Calculated properties

- Mn4Ni3LaO12 (space group P1): DFT (r2SCAN) (remark: the magnetic order is undecided) maximum local magnetic moment 2.64 Bohr magnetons, μ_0M_s 0.00 T, ferromagnetic stabilization energy relative to the lowest competing magnetic order -74.2 meV per magnetic atom